DFT results

tetragonal Ga1 Si1 Te4 Tl1(112) (I-4) (against: TiO2) was studied in band alignment in G0W0 (on r²SCAN's bands), where its barrier for holes from rutile TiO2 by G0W0 equals -1.99 eV and its limiting barrier from rutile TiO2 by G0W0 equals -1.99 eV.

Within band alignment in G0W0 (on r²SCAN's bands), tetragonal Al1 Ga1 Se4 Zn1(100) (I-4) is found to have a barrier for holes from rutile TiO2 by G0W0 of -0.28 eV and a limiting barrier from rutile TiO2 by G0W0 of -0.28 eV.

tetragonal Be1 Ga1 In1 Te4(100) (I-4) (against: TiO2) was studied in band alignment in G0W0 (on r²SCAN's bands), where its barrier for holes from rutile TiO2 by G0W0 equals -1.73 eV and its limiting barrier from rutile TiO2 by G0W0 equals -1.73 eV.